Computed values

Compound  Symmetry  Method  Result
KNbO(P₂O₇)  P2₁/c  DFT-r2SCAN  highest phonon frequency 1316 cm-1; highest longitudinal phonon frequency at gamma 1316 cm-1; mean phonon frequency 472 cm-1; Debye temperature of the mean phonon frequency 905 K; widest phonon gap 160 cm-1; zero point energy 87.7 meV/atom
Ca4Bi6O13  Amm2  DFT-r2SCAN  elastic constant (C11) 136 GPa; elastic constant (C12) 36.2 GPa; elastic constant (C13) 51.0 GPa; elastic constant (C22) 88.4 GPa; elastic constant (C23) 33.1 GPa; elastic constant (C33) 131 GPa